{"formula": "zinc sulfide", "sg": "P63mc", "xc": "PBEsol", "m_e* [mₑ]": 0.17, "expt.": "ZnS (phase not stated): electron mass 0.28 m_e (300 K)"}
{"formula": "silver tetrafluoroborate", "sg": "Cmcm", "xc": "PBEsol", "m_e* [mₑ]": 0.63}
{"formula": "LaYGa2O6", "sg": "R32", "xc": "PBE", "m_e* [mₑ]": 0.54}
{"formula": "Li2VNbO6", "sg": "R3", "xc": "revPBE", "remark": "doubtful", "m_e* [mₑ]": 2.43}
{"formula": "lanthanum niobate", "sg": "I41/a", "xc": "PBE", "m_e* [mₑ]": 3.38}
{"formula": "SrSc2HfO6", "sg": "Imm2", "xc": "PBE", "m_e* [mₑ]": 1.39}
{"formula": "Hg2ZnSe3", "sg": "C2", "xc": "PBE", "m_e* [mₑ]": 0.47}
{"formula": "HZO", "sg": "C2/m", "case": "lattice parameters set to HfTiO4 values", "xc": "r2SCAN", "m_e* [mₑ]": 1.57}
{"formula": "WMoO6", "sg": "Pmc21", "case": "+0.5% (001) biaxial strain", "xc": "vdW-DF-C09", "m_e* [mₑ]": 0.83}
{"formula": "LiAlC", "sg": "P63/mmc", "xc": "PBE+D3(BJ)", "remark": "doubtful", "m_e* [mₑ]": 0.28}
{"formula": "PbGeBr2I2", "sg": "R-3m", "xc": "LDA", "m_e* [mₑ]": 0.36}
{"formula": "hafnium titanate", "sg": "C2/m", "xc": "rev-vdW-DF2", "m_e* [mₑ]": 0.83}